Computed values

According to PBEsol, ordered ZnGe0.5Si0.5SbAs (C2) has a theoretical Eg of 0.00 eV.
According to HSE06, LaAgMo2O8 (lanthanum silver molybdenum oxide) (I-4) has a theoretical Eg of 4.01 eV.